compound; space group; method; result; lab value
Pr2O2Te; I4/mmm; DFT (r2SCAN); "density 6.68 g/cm³; energy above competing phases -182 meV/atom"; -
breyite (calcium metasilicate); P-1, triclinic; DFT (r2SCAN); formation energy -3.3 eV per atom; formation enthalpy -1635.2 kJ/mol (wollastonite, 298.15 K)